[r2SCAN+rVV10] normal Al-Sn bond close to the amorphous Al2O3/SnO(001) interface, 0.7 Å into the SnO from interface 1, total charge 0, reaction: Al-Sn + HCl → Al-Cl + H-Sn (remark: one path at one site in one model; not checked against measurements): energy of the initial state relative to the neutral site alone and HCl in the gas = -0.15 eV, energy of the transition state relative to the neutral site alone and HCl in the gas = 0.94 eV, energy of the final state relative to the neutral site alone and HCl in the gas = 0.24 eV
[r2SCAN+rVV10] an O vacancy near the interface of SiO2 on Si(001) (model 2), 1.4 Å into the Si from interface 1, total charge 0, reaction: Si-Si + HCl → Si-Cl + H-Si (remark: one path at one site in one model; may include a change elsewhere in the stack; not checked against measurements): energy of the initial state relative to the neutral site alone and HCl in the gas = -0.34 eV, energy of the transition state relative to the neutral site alone and HCl in the gas = 0.96 eV, energy of the final state relative to the neutral site alone and HCl in the gas = -0.37 eV